Computed values

- Tl3Au5S4 in R-3m, (10-11) surface: r²SCAN surface energy σ 0.14 J m-2
- orthorhombic BaPdS2 (110) surface in #63: r2SCAN+rVV10 surface energy σ 0.53 J m-2
- tetragonal Ag2GaAlSe4 (102) surface in #82: r2SCAN+rVV10 surface energy σ 0.56 J m-2
- hexagonal Mg3SiB4 (10-13) surface in #187: r²SCAN surface energy σ 1.45 J m-2
- triclinic Mg8Ni3Mn2O13 (103) surface in #1: r2SCAN+U surface energy σ 1.03 J m-2
- majindeite (Mg2Mo3O8), (11-20) face: r²SCAN surface energy σ 1.47 J m-2
- trigonal Cd5P2I4 (10-10) surface in #157: r2SCAN+rVV10 (remark: perhaps lowered by a distortion) surface energy σ 0.35 J m-2
- tetragonal LaBiV2O8 (100) surface in #82: r²SCAN surface energy σ 1.00 J m-2
- hexagonal Mn3Pt (30-31) surface in #194: r²SCAN surface energy σ 1.68 J m-2
- orthorhombic KBaCuO3 (110) surface in #61: r2SCAN+U surface energy σ 0.44 J m-2
- triclinic LiMoOCl2F3 (1-11) surface in #2: r2SCAN+rVV10 surface energy σ 0.26 J m-2
- Dy6CdTiO12 in Cm, (110) surface: r²SCAN (remark: may be polar) surface energy σ 1.31 J m-2
- hexagonal ZrNb3O6 (21-30) surface in #182: r²SCAN surface energy σ 1.55 J m-2
- trigonal Sc6Sn2O (0001) surface in #164: r²SCAN surface energy σ 1.11 J m-2
- monoclinic NaSbS2 in C2/c, (001) surface: r²SCAN surface energy σ 0.23 J m-2
- orthorhombic HfTi2N3 (105) surface in #71: r²SCAN surface energy σ 1.86 J m-2
- trigonal Y3N2S (01-14) surface in #164: r²SCAN surface energy σ 0.95 J m-2
- AlSb in P63mc, (10-10) surface: r²SCAN surface energy σ 0.73 J m-2
- cubic Sc2ZnAl (110) surface in #225: r2SCAN+rVV10 surface energy σ 1.61 J m-2
- BeCd2ZnAs8 in C222, (113) surface: r2SCAN+rVV10 (remark: may be polar) surface energy σ 0.68 J m-2
- monoclinic Nb5TcNi2B6 (203) surface in #8, no spin: r²SCAN surface energy σ 3.25 J m-2
- Li3LaTi2Nb2O12 in Pn-3, (201) surface: r²SCAN (remark: perhaps lowered by a distortion) surface energy σ 1.31 J m-2
- rhombohedral Zr8Tc (10-11) surface in #148: r²SCAN surface energy σ 1.62 J m-2
- Mg3VS4 in Pm-3m, (110) surface: r2SCAN+rVV10 surface energy σ 1.04 J m-2
- monoclinic LiAl2F7 (311) surface in #15: r²SCAN (remark: perhaps lowered by a distortion) surface energy σ 0.76 J m-2
- trigonal Hf2ZrC3 (01-12) surface in #164: r²SCAN surface energy σ 1.82 J m-2
- tetragonal Cu2GaAlSe4 (100) surface in #82: r²SCAN surface energy σ 0.80 J m-2
- tetragonal Sr2CaPbSe4 (100) surface in #123: r2SCAN+rVV10 surface energy σ 0.46 J m-2
- Mo2GeAs in P-6m2, (20-23) surface: r²SCAN surface energy σ 1.95 J m-2
- Hg2Ta2O7 in Fd-3m, (331) surface: r²SCAN surface energy σ 1.19 J m-2
- tetragonal AgZnPS4 (101) surface in #82: r2SCAN+rVV10 surface energy σ 0.43 J m-2
- Y2NiRh in Fm-3m, (110) surface, no spin: r²SCAN surface energy σ 1.23 J m-2